Simulation summary

Calculations on Fe3Pt2Ni intermetallic (P4/mmm) with HSE06 (remark: doubtful: the cells may be in different spin or electronic states, so their differences needn't come from the stated change) yield a magnetic moment per atom of 1.96 Bohr magnetons per atom.